Within r²SCAN, MoRuSn4 in P4/nbm is found to have a mismatch between the occupied Ru d states and those of Pd of 0.39 eV.